Relaxed structures from a DFT study of Ir(cyclo[CCH2CH2CHCHCH2CH2CH])(MeCp) adsorbed on Ir(100)

They can include metastable forms and reference structures, such as a clean host or a free molecule. Learned potentials proposed many of the starting structures, and made any amorphous part.

A slab (C14H18Ir126), relaxed in rev-vdW-DF2 with the first 75 atoms held:
158
Lattice="13.643 0 0 0 13.643 0 0 0 27.5" pbc="T T F"
Ir 0 0 6
Ir 2.729 0 6
Ir 5.457 0 6
Ir 8.186 0 6
Ir 10.914 0 6
Ir 0 2.729 6
Ir 2.729 2.729 6
Ir 5.457 2.729 6
Ir 8.186 2.729 6
Ir 10.914 2.729 6
Ir 0 5.457 6
Ir 2.729 5.457 6
Ir 5.457 5.457 6
Ir 8.186 5.457 6
Ir 10.914 5.457 6
Ir 0 8.186 6
Ir 2.729 8.186 6
Ir 5.457 8.186 6
Ir 8.186 8.186 6
Ir 10.914 8.186 6
Ir 0 10.914 6
Ir 2.729 10.914 6
Ir 5.457 10.914 6
Ir 8.186 10.914 6
Ir 10.914 10.914 6
Ir 1.364 1.364 7.929
Ir 4.093 1.364 7.929
Ir 6.822 1.364 7.929
Ir 9.55 1.364 7.929
Ir 12.279 1.364 7.929
Ir 1.364 4.093 7.929
Ir 4.093 4.093 7.929
Ir 6.822 4.093 7.929
Ir 9.55 4.093 7.929
Ir 12.279 4.093 7.929
Ir 1.364 6.822 7.929
Ir 4.093 6.822 7.929
Ir 6.822 6.822 7.929
Ir 9.55 6.822 7.929
Ir 12.279 6.822 7.929
Ir 1.364 9.55 7.929
Ir 4.093 9.55 7.929
Ir 6.822 9.55 7.929
Ir 9.55 9.55 7.929
Ir 12.279 9.55 7.929
Ir 1.364 12.279 7.929
Ir 4.093 12.279 7.929
Ir 6.822 12.279 7.929
Ir 9.55 12.279 7.929
Ir 12.279 12.279 7.929
Ir 0 0 9.859
Ir 2.729 0 9.859
Ir 5.457 0 9.859
Ir 8.186 0 9.859
Ir 10.914 0 9.859
Ir 0 2.729 9.859
Ir 2.729 2.729 9.859
Ir 5.457 2.729 9.859
Ir 8.186 2.729 9.859
Ir 10.914 2.729 9.859
Ir 0 5.457 9.859
Ir 2.729 5.457 9.859
Ir 5.457 5.457 9.859
Ir 8.186 5.457 9.859
Ir 10.914 5.457 9.859
Ir 0 8.186 9.859
Ir 2.729 8.186 9.859
Ir 5.457 8.186 9.859
Ir 8.186 8.186 9.859
Ir 10.914 8.186 9.859
Ir 0 10.914 9.859
Ir 2.729 10.914 9.859
Ir 5.457 10.914 9.859
Ir 8.186 10.914 9.859
Ir 10.914 10.914 9.859
Ir 6.813 1.336 11.828
Ir 1.363 1.362 11.808
Ir 4.082 1.365 11.815
Ir 9.555 1.359 11.819
Ir 12.28 1.364 11.802
Ir 1.361 4.098 11.804
Ir 4.088 4.097 11.815
Ir 6.816 4.105 11.801
Ir 9.556 4.094 11.813
Ir 12.28 4.097 11.804
Ir 1.362 6.825 11.809
Ir 4.083 6.823 11.795
Ir 6.823 6.826 11.791
Ir 9.562 6.818 11.794
Ir 12.285 6.82 11.803
Ir 4.082 9.55 11.794
Ir 12.285 9.549 11.805
Ir 1.364 9.551 11.807
Ir 6.815 9.562 11.815
Ir 9.554 9.556 11.806
Ir 1.366 12.284 11.811
Ir 4.106 12.29 11.825
Ir 12.277 12.277 11.812
Ir 6.837 12.287 11.874
Ir 9.533 12.283 11.855
Ir 2.717 0.006 13.635
Ir 10.927 0.01 13.634
Ir 13.64 0.003 13.629
Ir -0.001 2.73 13.626
Ir 2.707 2.735 13.626
Ir 10.937 2.731 13.626
Ir 5.459 2.75 13.637
Ir 8.175 2.752 13.628
Ir 0 5.458 13.628
Ir 2.727 5.46 13.627
Ir 5.455 5.488 13.616
Ir 8.187 5.475 13.611
Ir 10.917 5.458 13.628
Ir 0.002 8.187 13.627
Ir 2.729 8.187 13.629
Ir 5.44 8.182 13.612
Ir 8.198 8.152 13.601
Ir 10.926 8.178 13.622
Ir 0.007 10.915 13.628
Ir 2.729 10.913 13.621
Ir 5.414 10.901 13.641
Ir 10.941 10.907 13.627
Ir 5.429 0.043 13.826
Ir 8.184 0.062 13.801
Ir 8.261 10.8 13.773
C 7.532 2.514 15.617
Ir 6.797 12.108 15.573
C 6.018 2.496 15.659
C 5.634 1.041 15.812
C 8.005 1.106 15.787
H 5.831 8.656 15.848
C 8.237 10.578 15.82
H 8.131 8.422 15.929
H 9.469 12.334 16.14
H 8.992 0.988 16.247
H 8.028 3.299 16.208
H 4.671 0.868 16.307
C 6.846 0.368 16.398
H 5.676 4.511 16.389
H 4.557 10.616 16.395
H 4.257 3.441 16.521
C 7.793 9.306 16.521
C 5.352 3.478 16.603
C 8.697 11.698 16.585
C 6.268 9.242 16.692
C 5.606 10.6 16.711
H 6.872 0.377 17.503
H 8.318 9.221 17.488
H 5.636 3.238 17.646
H 5.996 8.68 17.606
C 6.051 11.64 17.569
H 5.301 12.394 17.83
C 8.573 11.783 18.092
H 8.819 12.818 18.378
H 9.339 11.151 18.579
C 7.159 11.43 18.605
H 7.125 10.383 18.945
H 6.934 12.038 19.493

A slab (C14H18Ir126), relaxed in rev-vdW-DF2 with the first 75 atoms held:
158
Lattice="13.643 0 0 0 13.643 0 0 0 27.5" pbc="T T F"
Ir 0 0 6
Ir 2.729 0 6
Ir 5.457 0 6
Ir 8.186 0 6
Ir 10.914 0 6
Ir 0 2.729 6
Ir 2.729 2.729 6
Ir 5.457 2.729 6
Ir 8.186 2.729 6
Ir 10.914 2.729 6
Ir 0 5.457 6
Ir 2.729 5.457 6
Ir 5.457 5.457 6
Ir 8.186 5.457 6
Ir 10.914 5.457 6
Ir 0 8.186 6
Ir 2.729 8.186 6
Ir 5.457 8.186 6
Ir 8.186 8.186 6
Ir 10.914 8.186 6
Ir 0 10.914 6
Ir 2.729 10.914 6
Ir 5.457 10.914 6
Ir 8.186 10.914 6
Ir 10.914 10.914 6
Ir 1.364 1.364 7.929
Ir 4.093 1.364 7.929
Ir 6.822 1.364 7.929
Ir 9.55 1.364 7.929
Ir 12.279 1.364 7.929
Ir 1.364 4.093 7.929
Ir 4.093 4.093 7.929
Ir 6.822 4.093 7.929
Ir 9.55 4.093 7.929
Ir 12.279 4.093 7.929
Ir 1.364 6.822 7.929
Ir 4.093 6.822 7.929
Ir 6.822 6.822 7.929
Ir 9.55 6.822 7.929
Ir 12.279 6.822 7.929
Ir 1.364 9.55 7.929
Ir 4.093 9.55 7.929
Ir 6.822 9.55 7.929
Ir 9.55 9.55 7.929
Ir 12.279 9.55 7.929
Ir 1.364 12.279 7.929
Ir 4.093 12.279 7.929
Ir 6.822 12.279 7.929
Ir 9.55 12.279 7.929
Ir 12.279 12.279 7.929
Ir 0 0 9.859
Ir 2.729 0 9.859
Ir 5.457 0 9.859
Ir 8.186 0 9.859
Ir 10.914 0 9.859
Ir 0 2.729 9.859
Ir 2.729 2.729 9.859
Ir 5.457 2.729 9.859
Ir 8.186 2.729 9.859
Ir 10.914 2.729 9.859
Ir 0 5.457 9.859
Ir 2.729 5.457 9.859
Ir 5.457 5.457 9.859
Ir 8.186 5.457 9.859
Ir 10.914 5.457 9.859
Ir 0 8.186 9.859
Ir 2.729 8.186 9.859
Ir 5.457 8.186 9.859
Ir 8.186 8.186 9.859
Ir 10.914 8.186 9.859
Ir 0 10.914 9.859
Ir 2.729 10.914 9.859
Ir 5.457 10.914 9.859
Ir 8.186 10.914 9.859
Ir 10.914 10.914 9.859
Ir 1.366 1.366 11.808
Ir 4.086 1.368 11.799
Ir 6.814 1.377 11.816
Ir 9.554 1.372 11.806
Ir 12.284 1.364 11.805
Ir 1.366 4.098 11.811
Ir 4.107 4.105 11.828
Ir 12.277 4.091 11.813
Ir 1.364 6.819 11.809
Ir 4.083 6.819 11.816
Ir 6.814 6.789 11.827
Ir 9.554 6.814 11.821
Ir 12.279 6.821 11.803
Ir 1.361 9.555 11.804
Ir 4.085 9.557 11.81
Ir 6.817 9.564 11.798
Ir 9.557 9.552 11.812
Ir 12.28 9.553 11.804
Ir 1.363 12.282 11.809
Ir 4.084 12.281 11.795
Ir 6.823 12.283 11.791
Ir 9.562 12.275 11.793
Ir 12.286 12.277 11.803
Ir 6.836 4.103 11.87
Ir 9.533 4.098 11.854
Ir 0.002 0.001 13.627
Ir 2.729 0.002 13.628
Ir 0.008 2.729 13.628
Ir 2.729 2.728 13.623
Ir 5.421 2.722 13.649
Ir 10.94 2.722 13.627
Ir 2.717 5.462 13.637
Ir 10.926 5.466 13.636
Ir 13.641 5.459 13.63
Ir -0.001 8.187 13.626
Ir 2.709 8.192 13.625
Ir 5.458 8.204 13.621
Ir 8.175 8.204 13.62
Ir 10.935 8.188 13.626
Ir 0 10.915 13.628
Ir 2.728 10.917 13.628
Ir 5.454 10.94 13.615
Ir 8.187 10.93 13.61
Ir 10.917 10.916 13.627
Ir 5.439 13.637 13.612
Ir 8.201 13.608 13.599
Ir 10.927 13.635 13.621
Ir 8.249 2.63 13.76
Ir 5.437 5.494 13.842
Ir 8.179 5.514 13.82
Ir 6.807 3.921 15.632
C 6.042 7.914 15.612
C 7.549 7.941 15.607
H 8.124 0.191 15.801
H 5.824 0.422 15.774
C 8.236 2.359 15.787
C 5.636 6.476 15.815
C 8.005 6.522 15.793
H 9.478 4.095 16.206
H 5.526 8.676 16.213
H 8.041 8.725 16.2
H 4.667 6.329 16.309
H 8.99 6.409 16.262
C 7.797 1.058 16.436
H 4.576 2.384 16.392
C 6.84 5.843 16.489
C 6.278 0.99 16.625
C 8.707 3.431 16.612
C 5.629 2.35 16.692
H 8.338 0.916 17.387
H 6.016 0.407 17.528
C 6.084 3.337 17.605
H 5.324 4.053 17.924
C 6.858 6.174 17.984
C 8.628 3.334 18.122
H 6.879 7.271 18.099
H 9.325 2.555 18.482
H 9.006 4.276 18.543
H 5.963 5.819 18.512
H 7.75 5.784 18.488
C 7.191 3.058 18.628
H 7.101 2.01 18.956
H 7 3.668 19.522
